Formula & Case & Functional & Remark & Result \\
\hline
reaction Rh(acac)(cod)* + O* → Rh(CH3C(O)CHC(CH2)O)(cod)* + OH* on Rh(100) & acac: acetylacetonate, cod: 1,5-cyclooctadiene & harmonic transition-state theory on rev-vdW-DF2 & this method missed its lab check on barriers; a bond is so stretched that an adsorbate may be little more than its pieces & log10 of the reverse reaction rate per site in s⁻¹ at unit coverages and 300 °C 1.9 \\
the reaction Cl2* → 2 Cl* on Si-terminated NiSi2(111) & - & harmonic transition-state theory on optB88-vdW//rev-vdW-DF2 & the same calculation in rev-vdW-DF2 missed its lab check on barriers; no saddle, as the path falls straight to the products; a reactant or product has no intact minimum & log10 of the reverse reaction rate per site in s⁻¹ at unit coverages and 300 °C -22.1 \\
reaction N2H4* → 2 NH2* on Ru(10-15) precovered with 2.2 tmm per nm² & 1.35 nm² cell, tmm: trimethylenemethane & harmonic transition-state theory on RPBE//rev-vdW-DF2 & the layer has a lower arrangement that the search missed; counts from the reactant's rearranged layer; the search may have missed a lower arrangement of the layer & log10 of the reverse reaction rate per site in s⁻¹ at unit coverages and 300 °C -17.8 \\
the reaction Mo((CH3)3CN)2(N(CH3)2)2* → Mo((CH3)3CN)(N(CH3)2)2* + (CH3)3CN* on Mo/Si-terminated tetragonal MoSi2(110) & - & harmonic transition-state theory on RPBE//rev-vdW-DF2 & - & log10 of the reverse reaction rate per site in s⁻¹ at unit coverages and 300 °C -11.0; log10 of the reaction probability per incident gas molecule at 300 °C -22.0 \\
NiCl2* → NiCl* + Cl* on Al/Ni-terminated NiAl(110) with 3.2 preadsorbed CH3CH(CH2)CH3 per nm² & 0.94 nm² cell & harmonic transition-state theory on RPBE//rev-vdW-DF2 & - & log10 of the reverse reaction rate per site in s⁻¹ at unit coverages and 300 °C 5.8 \\
surface reaction Ir(C2H4)2_ads → Ir(C2H4)_ads + C2H4_ads over Ir(100) & - & harmonic transition-state theory on rev-vdW-DF2 & this method missed its lab check on barriers & log10 of the reverse reaction rate per site in s⁻¹ at unit coverages and 300 °C 8.8 \\
the reaction SiH2Cl2* → SiH2Cl* + Cl* on Si-terminated NbSi2(10-12) precovered with 13.7 Si per nm² & 1.53 nm² cell & harmonic transition-state theory on RPBE//rev-vdW-DF2 & the surface itself rearranges; the layer has a lower arrangement that the search missed & log10 of the reverse reaction rate per site in s⁻¹ at unit coverages and 300 °C -4.6 \\
surface step Si3H8(ads) → SiH3SiH2(ads) + SiH3(ads) on Co/Si-terminated CoSi(100) with a preadsorbed acac coverage of 2.6 nm⁻² & 1.56 nm² cell, acac: acetylacetonate & harmonic transition-state theory on rev-vdW-DF2 & this method missed its lab check on clean surfaces' barriers & log10 of the reverse reaction rate per site in s⁻¹ at unit coverages and 300 °C 6.3; log10 of the reactive sticking coefficient at 300 °C, neglecting site blocking by the layer -3.4 \\